Simulation summary

Q: What does LAK give for cubic BaNbO3 (structure optimized with r2SCAN)?
A: The average Fermi velocity is 6.61 ×10⁵ m/s.

Q: What does r²SCAN + spin-orbit coupling give for Ba3Ir4Ge16 (I4/mmm) (structure optimized with r2SCAN)?
A: The average Fermi velocity is 3.26 ×10⁵ m/s.

Q: What does LAK give for potassium (Cmcm) (relaxed using the r2SCAN functional, a the shortest axis and c the longest) (remark: in the main functional it relaxed into a higher symmetry)?
A: The average Fermi velocity is 8.67 ×10⁵ m/s.

Task: estimate the HSE06 hybrid DFT result for silver antimony telluride (R-3m) (structure optimized with r2SCAN) (remark: without dispersion, so weakly bound layers or chains may lie too far apart; the lattice has imaginary phonons at 295 K in one or more functionals).
Answer: average Fermi velocity 4.39 ×10⁵ m/s